First-principles data

At the r²SCAN+U and HSE06 level, Mg2CrV3O8 in R-3, #148 shows a highest polar longitudinal frequency of 737 cm-1.

According to r²SCAN and HSE06, CuSiF6 in P-1 has a highest polar longitudinal frequency of 910 cm-1.

According to r²SCAN and HSE06, olivine-type Mn2SiS4 has a highest polar longitudinal frequency of 582 cm-1.

According to r²SCAN and r²SCAN+rVV10, La3AgSnSe7 in P63 has a highest polar longitudinal frequency of 270 cm-1.

According to r²SCAN, Ba3SrSb2O9 in P-1 has a highest polar longitudinal frequency of 742 cm-1.

At the r²SCAN level, Ba3Pb2(BO3)3Br in C2221 shows a highest polar longitudinal frequency of 1311 cm-1.

According to r²SCAN and r²SCAN+rVV10, In4Se3 (tetraindium triselenide) in Pnnm, #58 has a highest polar longitudinal frequency of 223 cm-1.

At the r²SCAN and r²SCAN+rVV10 level, HgCd2S3 in Cmc21, #36 shows a highest polar longitudinal frequency of 301 cm-1.

According to r²SCAN and HSE06, YMg2Cr3S8 in R-3m, #166 has a highest polar longitudinal frequency of 405 cm-1.

According to r²SCAN+U and HSE06, Fe2SiO4 (ferrous orthosilicate) in R-3, #148 has a highest polar longitudinal frequency of 959 cm-1.

At the r²SCAN and r²SCAN+rVV10 level, CdCON2H4Cl2 in P-1 shows a highest polar longitudinal frequency of 3635 cm-1.

According to r²SCAN+U and HSE06, HfTiF6 in R-3m, #166 has a highest polar longitudinal frequency of 621 cm-1.

At the r²SCAN and r²SCAN+rVV10 level, Y2TeSe2 in Immm, #71 shows a highest polar longitudinal frequency of 261 cm-1.

At the r²SCAN and r²SCAN+rVV10 level, C14H8Ag2N8 in P-1, #2 shows a highest polar longitudinal frequency of 3216 cm-1.

At the r²SCAN and r²SCAN+rVV10 level, BiAuS2 in R-3m, #166 shows a highest polar longitudinal frequency of 383 cm-1.

At the r²SCAN level, LiMo2O5(AsO4) in Pmmn shows a highest polar longitudinal frequency of 1041 cm-1.